formula	system	method	remark	initial-state ΔBE(O 1s) vs. the O mean in the defect-free film [eV]	O 1s binding energy shift in the initial-state approximation, relative to the same atom without the defect [eV]
a-InGaZnO₄ obtained at a quenching rate of 270 K ps⁻¹	O atom (bonded to 2 In and 1 Ga; 2.67 Å from the defect) at interstitial H (charge -1; as a hydroxyl; nearest metals Ga at 2.3 Å, Ga at 2.8 Å, In at 3.3 Å, In at 3.3 Å and In at 3.6 Å)	r2SCAN	not checked against measurements; a learned potential made the glass; metals trap two of the electrons, and in HSE06 such forms are almost never as stable as charge +1; without the cell's charged background, about 0.2 eV higher per unit of positive charge; with the core hole its sign may differ	-0.39	-0.08